Calculated properties

| crystal | symmetry | system | theory | result | experimental value |
|---|---|---|---|---|---|
| As2Se3 | P-3m1 | - | rVV10 | enthalpy of formation -0.10 eV atom⁻¹ | As2Se3 (rhomb): formation enthalpy -102.5 kJ/mol, or -0.2125 eV/atom (298 K) |
| V6RuMo | P4/mmm, #123 | - | PET-OMAD-S (machine-learned potential) | volume per atom 13.2 Å^3/atom | - |
| Na3TeO3F3 | R3 | at 12 GPa | HSE06 hybrid DFT | lowest zone-centre optic mode frequency (negative when imaginary) 148.2 cm^-1 | - |
| Ta5Mo | P-1, #2 | - | DFT (PBEsol) | volume per atom 17.2 Å^3/atom | - |